Computed values

When neutral O in an interstitial position in HfTiCN [R3m, #160] (28 atoms per supercell, pure elements as reference) is calculated with WC (remark: doubtful: it includes the strain energy of another functional's geometry), the formation energy is 0.5 eV.

We ran DFT (PBEsol) on a neutral As vacancy (site 4 of 5) in AlGa4As5 [R3m, #160] (40 atoms per supercell) (remark: doubtful: the moment doesn't fit the electron count, so bands are partly filled on this k-mesh) and found that its computed gap between filled and empty levels is 0.000 eV.

When a neutral Ba vacancy in K2NiF4-type ZrBa2O4 (35 atoms per supercell) is calculated with DFT (PBE), the mean outward shift of the defect site's first shell of neighbours is 0.175 Å and the largest shift of a host atom is 0.278 Å.

When a (11-20) slab of Al2Ga3P5 [R3m, #160] (5.8 Å thin film) is calculated with WC, the computed band gap is 0.5 eV.

We ran DFT (PBEsol) on MnVSi4 [C2/m, #12] and found that its volume is 12 Å³/atom.

When a (11-20) slab of AlNaSSe [R3m, #160] (9.0 Å thin film) is calculated with PBE0@PBE, the computed band gap is 3.6 eV.

When NiPt2Co [Pmmm, #47] is calculated with AM05, the density of states within about 0.2 eV of the Fermi level is 1.206 states/eV per atom, the mean Fermi velocity is 3.062 10⁵ m/s, the spin polarisation near the Fermi level is -55.45 % and the largest spin moment on one atom is 1.957 μB.

When a (110) slab of Al2NiCo [P4/mmm, #123] (7.9 Å thin film) is calculated with DFT (r2SCAN), the work function is 4.9 eV.

We ran DFT-LDA on Cd substituting for Bi in tetragonal BiOI [P4/nmm] (1 in 8) and found that its substitution energy is 1.2 eV.

We ran DFT (PBE) on neutral antisite Sn on the Pt sublattice in NiAs-type SnPt (32 atoms per supercell) and found that its density of states within about 0.4 eV of the Fermi level is 0.414 states/eV per atom.

We ran PBE+D3(BJ) on a 2D sheet of Ta2PdS3Se3 [Cm, #8] (1 layer thick) and found that its computed band gap is 0.0 eV.

When a sheet of WMoO6 [Amm2] (1 layer) is calculated with DFT-LDA (remark: doubtful), the work function is 9.0 eV.

When dhcp Co [P63/mmc, #194] is calculated with DFT (PBE), the lattice constant a is 2.496 Å, the lattice constant c is 8.107 Å, the density is 8.951 g/cm³, the mean distance to the nearest neighbour is 2.487 Å and the shortest distance between two atoms is 2.487 Å. When Co (phase not stated) is measured, the density is 8.92 g/cm³ (wrought, probably hexagonal, highest observed).

We ran DFT (r2SCAN) on the (100) surface of Fe6AlAsN2 [I-42m] (5.2 Å film) and found that its density of states within about 0.2 eV of the Fermi level is 0.655 states/eV per atom, its spin polarisation near the Fermi level is -24.98 % and its largest spin moment on one atom is 2.550 μB.

We ran DFT (PBE) on InSc3Y2N6 [Cm, #8] and found that its formation energy is -1.4 eV/atom.

We ran DFT (PBE) on Sb replacing vanadium in MnB2VO6 [R-3, #148] (1 in every 4 substituted) (remark: doubtful) and found that its density of states within about 0.4 eV of the Fermi level is 0.275 states/eV per atom and its spin polarisation near the Fermi level is 99.59 %.